Q: What does GAM give for Pt5Sn2 in P4/mmm?
A: The electronic density of states near the Fermi level (within about 0.4 eV) is 0.288 states/eV per atom.

Q: What does r²SCAN+rVV10 give for a Ga(B) center (3-fold site) in Ti3B4 in C2/m (1 in 20) (remark: doubtful: it includes the strain energy of another functional's geometry)?
A: The substitution energy E_sub is 3.38 eV.

Task: estimate the MACE-MPA-0 (machine-learned potential) result for PdSe in P42/mmc.
Answer: formation energy -0.36 eV atom⁻¹

Q: What does r²SCAN give for a Cd(Ca) center in CaMgY2 in P4mm (1 in 8)?
A: The electronic density of states near the Fermi level (within about 0.4 eV) is 1.199 states/eV per atom.

Task: estimate the WC result for Ba2CaBiO6 in R-3.
Answer: electronic density of states near the Fermi level (within about 0.4 eV) 0.844 states/eV per atom

Task: estimate the r²SCAN+SOC result for La4IrO7 in C2/m.
Answer: electronic density of states near the Fermi level (within about 0.4 eV) 0.191 states/eV per atom

Task: estimate the MACE-MPA-0 (machine-learned potential) result for Hf4ZrCo5 in P4/mmm (remark: without LO-TO splitting).
Answer: top zone-centre optical mode 174 cm⁻¹

Q: What does MACE-MPA-0 (machine-learned potential) give for a Bi(S) center (site 5 of 6) in HgZn5S6 in P3m1 (1 in 24)?
A: The substitution energy E_sub is 2.91 eV.